Simulation summary

Compound	Space group	System	Functional	Remark	Result
Ti$_3$Y$_5$N$_8$	R$\bar{3}$m, no. 166	-0.8% [1$\bar{1}$00] uniaxial strain	r²SCAN	-	mean transverse normal strain 0.168 %
Y$_2$ZnGeN$_4$	I$\bar{4}$2m, no. 121	-	LDA	-	lowest zone-centre optic mode frequency (negative when imaginary) 147.9 1/cm
Sn$_4$PtNiFe$_2$V$_4$	I$\bar{4}$, no. 82	in the Nb$_4$Fe$_2$NiPtSn$_4$ lattice	PBEsol	-	Hill shear modulus 30.68 GPa; modulus of elasticity (Hill average) 84.20 GPa; elastic stiffness c11 185.2 GPa; elastic stiffness c12 73.37 GPa; elastic stiffness c13 71.22 GPa
LiNaK$_4$B$_2$P$_4$	Cm, no. 8	at 1 GPa	PET-OMAD-S (machine-learned potential)	-	atomic volume 24.1 Å³ per atom
WSn$_2$HfSe$_8$	P3m1, no. 156	-	rev-vdW-DF2	-	atomic volume 24.6 Å³ per atom
Al$_6$VTa	Cmmm, no. 65	+1% (010) biaxial strain	r²SCAN	-	electronic DOS in a window of about ±0.4 eV centered on the Fermi energy 0.203 states/eV per atom; ΔE vs. the undeformed cell 3.213 meV atom⁻¹; average in-plane normal stress (+ tensile, − compressive) 3.418 GPa
strontium lithium gold phosphide (Sr2LiAuP2)	Pmm2	-	PBEsol	-	lowest zone-centre optic mode frequency (negative when imaginary) 46.03 1/cm
half-Heusler PtTiGe	-	-0.75% [110] uniaxial strain	LDA	-	atomic volume 17.0 Å³ per atom
GeSeTe	-	sheet, -1% biaxial strain in its plane	SOGGA	without LO-TO splitting	highest Γ-point phonon frequency 260 1/cm
Zn$_2$Mg$_2$CaSrGe$_4$	C222, no. 21	+1% [001] uniaxial strain	r²SCAN	-	maximum distance from Ca to its first-shell neighbors 3.528 angstrom; mean transverse normal strain -0.273 %
ReTiAs$_2$	Pmc2$_1$, no. 26	-	PBEsol	-	electronic DOS in a window of about ±0.2 eV centered on the Fermi energy 0.551 states/eV per atom
SnTa$_4$C$_2$Se	P$\bar{6}$m2, no. 187	-	SevenNet-0 (machine-learned potential)	-	formation energy per atom -0.57 eV/atom
TiSnF$_6$	Fm$\bar{3}$m, no. 225	-	r²SCAN	-	calculated smallest direct gap 2.735 eV
Pt$_3$NiSe$_4$	Fmmm, no. 69	-	SCAN	-	calculated VBM–CBM gap 0.00 eV
CaCrRh2	P4/mmm	-	PET-OMat-S (machine-learned potential)	-	lowest zone-centre optic mode frequency (negative when imaginary) 114.2 1/cm
Ni$_4$Pd$_3$Mn	Immm, no. 71	-	MACE-MPA-0 (machine-learned potential)	without LO-TO splitting	highest Γ-point phonon frequency 231 1/cm